monolayer H-terminated Si(111) (one H per top Si atom) after uptake of a further 3.5 H atoms per nm², in-plane supercell area: 1.15 nm2 by r²SCAN+rVV10 (remark: a rebuilt layer, which a real surface needn't reach) => number of broken back bonds in the cell 2
O adsorbed on clean Al(110), coverage 2.2 nm⁻², in-plane supercell area: 0.90 nm2 by r²SCAN+rVV10 => number of broken back bonds in the cell 0.0
amorphous HfO₂ after Br-for-OH substitution at 6.7 nm⁻², from an initial OH coverage of 6.7 nm⁻², in-plane supercell area: 1.20 nm2 by r²SCAN+rVV10 (remark: a rebuilt layer, which a real surface needn't reach; one patch of a glass that a learned potential made) => number of broken back bonds in the cell 1
β-Si3N4(0001) with 6.0 NH2 and 6.0 NH per nm², after adsorbing 1.3 HF per nm², 1.50 nm² cell by r²SCAN+rVV10 => number of broken back bonds in the cell 0.0